Simulation summary

[r2SCAN] Nb2WSiGe (space group Pmc2_1): volume = 15.7 Å³/atom
[r2SCAN+rVV10] PtPbAsO6 (space group P312), neutral H interstitial, 27-atom cell: density of states within about 0.4 eV of the Fermi level = 0.264 states/eV per atom
[HSE06] SmRh (space group Pm-3m), (110) surface, 4.8 Å film: density of states within about 0.2 eV of the Fermi level = 0.733 states/eV per atom, spin polarisation near the Fermi level = 27.55 %, largest spin moment on one atom = 5.269 μB
[PET-OMAD-S (machine-learned potential)] Sr2CaV2O7 (space group Amm2): elastic Debye temperature = 588.9 K
[r2SCAN] scandium sulfide (Sc2S) (space group P6_3/mmc), (10-10) slab, slab thickness = 14.8 Å: work function = 2.84 eV
[HSE03] intermetallic RhNi4Al5 (space group P4/mmm): computed band gap = 0.00 eV
[r2SCAN] YAgAl (space group P-6m2), (11-20) surface, 9.1 Å film (remark: doubtful: the cells may differ in a second way, such as a distortion that only some of them made, so their differences needn't come from the stated change): density of states within about 0.2 eV of the Fermi level = 0.780 states/eV per atom
[RPA@r2SCAN] Hf2B3C (space group Imm2): energy of formation = -0.64 eV/atom
[PBEsol+DMFT] Ti3Ru4Al (space group Fmmm): largest lasting moment of a d shell in the paramagnet = 0.039 μB, largest instantaneous moment of a d shell = 1.544 μB, mass enhancement of the quasiparticles = 1.098
[r2SCAN] AuCu (space group P-3m1), Ag substituting for Cu, 1 in 18: density of states within about 0.4 eV of the Fermi level = 0.300 states/eV per atom
[r2SCAN] intermetallic La3YIn4 (space group P4/mmm), Zn substituting for In (8-fold site), 1 out of 16: substitution energy = 0.63 eV
[vdW-DF-cx] intermetallic ScAu8Ag2, (100)-oriented slab, ca. 14 Å thick, in the ordered crystal's own setting, outermost Ag sites occupied by Li (remark: doubtful): density of states within about 0.2 eV of the Fermi level = 0.258 states/eV per atom
[r2SCAN] hafnium manganese boride (Hf2MnB2) (space group P4/mbm): lattice constant a = 6.070 Å, lattice constant c = 3.337 Å
[PBEsol] Y2Ni2Se (space group R-3m), (10-11) surface, 13.4 Å film: density of states within about 0.2 eV of the Fermi level = 0.826 states/eV per atom, largest spin moment on one atom = 0.010 μB
[r2SCAN] Rb2TeO4 (space group I4/mmm), neutral F interstitial, 35-atom cell: net spin moment of the cell = 1 μB, largest spin moment on one atom = 0.137 μB
[LDA] ordered Sn0.2Ge0.8 (space group I4_1/a), (100) slab, H-passivated thin film, t = 9.2 Å (remark: doubtful: it includes the strain energy of another functional's geometry): surface energy relative to the bulk and H2 molecules = 0.184 J/m²
[PBEsol] In2Al5GeSb6 (space group P1), close pair (remark: doubtful): net spin moment of the cell = 0.221 μB, largest spin moment on one atom = 0.040 μB, interaction energy of the pair (negative for attraction) = 0.090 eV
[PET-OMat-S (machine-learned potential)] ordered Hf2In0.5Ga0.5C (space group C2/m): energy of formation = -0.75 eV/atom
[BEEF-vdW] Ag7Al (space group C2/m), neutral Ag vacancy (next to 10 Ag and 2 Al), 32-atom cell: density of states within about 0.4 eV of the Fermi level = 0.294 states/eV per atom
[LDA] ordered In0.1Ga0.1Al0.8As0.4Sb0.6 (space group Pm): volume = 26.3 Å³/atom
[HISS] Ta4VMo (space group I4/mmm): computed band gap = 0.00 eV
[HISS] AlOCl, atomically thin sheet: electron affinity = 3.06 eV
[vdW-DF] CaLaCuGa, (110) film, about 10 Å thick, with Mg for the outermost Ca: density of states within about 0.2 eV of the Fermi level = 0.623 states/eV per atom
[BEEF-vdW] beryllium zinc selenide (Be2ZnSe3) (space group Cc), (010) slab, slab thickness = 5.6 Å: electron affinity = 3.83 eV